Simulation summary

Formula; Case; Method; Remark; Result
cubic diamond (carbon); Pt_C center, charge -2, spin 1, about C3v symmetry, nucleus: C with 4 C at 1.51 to 1.56 Å, 3.86 Å from the atom with the most spin, mean of 3 alike; r2SCAN on HSE06 geometries; "the ground state is unsure; in a test radical the isotropic part was over 25% off the all-electron value"; "isotropic ¹³C hyperfine coupling constant 8.27 MHz; dipolar part of the ¹³C hyperfine interaction, (A∥ − A_iso)/2 0.70 MHz"
gaseous Zr(NH2)(NMe2); name: amido(dimethylamido)zirconium; binary-encounter-Bethe (BEB) theory on G0W0 levels//ωB97X-D3(BJ); "not checked against measurements; a ground state's spin is unsure; spin-contaminated"; "total electron-impact ionization cross section at the peak 18.5 Å²; incident electron energy at maximum ionization cross section 65 eV"
cubic BN (F-43m) doped with Ge on 1.56% of the N sites (1.3×10²¹ cm⁻³); periodic array of neutral dopants, at the undoped r2SCAN lattice, site symmetry 3m; r²SCAN; "not checked against measurements; another form is close in energy, and other methods may prefer it"; "average first-shell distance around germanium 1.835 angstrom; shortest bond length around Ge 1.810 angstrom; maximum nearest-neighbour distance of Ge 1.908 angstrom; Ge off-center displacement 0.05 angstrom; net magnetic moment per dopant 1 Bohr magnetons; mean nearest-neighbour distance at the substitution site in the pristine host 1.563 angstrom"
substitutional Al on Ru sites at the RuAl(110)/TiN(111) interface (N-terminated TiN); one antisite atom per 1.64 nm², matched at 13:21 surface cells, rotated by 11.3°, TiN strained by 1.7% and -1.2%; RPBE; "not checked against measurements; an idealized interface, with no sites tried inside the TiN"; segregation energy at the most stable site, relative to a substitutional site in bulk RuAl (negative = favorable segregation) -1.15 eV